First-principles data

Cd2AlSbSe2 (space group P3m1), neutral Se vacancy, Se-rich
functional: r²SCAN+rVV10
formation energy: 2.92 eV

hexagonal ReB2 (space group P63/mmc)
functional: r²SCAN
bulk modulus: 354 GPa
measured: bulk modulus 334 GPa

tetragonal CoNi₆Al (space group P4/mmm, No. 123)
functional: r²SCAN
largest atomic moment: 2.10 μB
magnetisation: 0.72 T
size of the spin polarisation at Fermi level: 63 %
lead of parallel spins over the best other order: 17 meV per magnetic atom

Co2NbGa (space group P4/mmm), (211) surface
functional: r²SCAN+rVV10
work function: 4.25 eV